DFT results

## Sr2PtNiO6 in R-3, (11-20) surface plane, 8.3 Å thick layer
HSEsol results
remark: doubtful: it includes the strain energy of another functional's geometry
E_surf: 1.30 J/m2